First-principles data

Task: estimate the PBEsol on HSE06 geometries result for Al-site vanadium in alpha-aluminium oxide [No. 167] (+1 charge state, S = 1/2, symmetry close to C1).
Answer: sum of Al atomic spin populations 0.02 electrons, sum of O atomic spin populations 0.06 electrons and sum of V atomic spin populations 0.93 electrons

Q: What does PBEsol on HSE06 geometries give for a defect pair of a N vacancy and Al-site Hf in 2H-aluminium nitride (0 charge state, spin-1, near-Cs symmetry)?
A: The sum of Al atomic spin populations is 0.86 electrons, the sum of Hf atomic spin populations is 0.63 electrons and the sum of N atomic spin populations is 0.51 electrons.